HSE06 on r2SCAN geometries gives an O atom (bonded to 1 Ga and 3 Zn at 1.86 to 2.08 Å) in amorphous InGaZnO_x (In/Ga/Zn molar ratio 2/1/3) (defect-free, melt-quenched sample 5) (remark: such values missed their lab check; a learned potential made the glass) a NQCC C_Q for ¹⁷O of -2.56 MHz.

r2SCAN predicts that an O atom (bonded to 1 In and 3 Zn at 2.02 to 2.14 Å) in amorphous In-Zn oxide (In:Zn = 1:2) (defect-free, quenched sample 3) (remark: such values missed their lab check; a learned potential made the glass; the sign means little, as η is near 1) has a NQCC C_Q for ¹⁷O of -3.17 MHz and an EFG asymmetry parameter η of 0.99.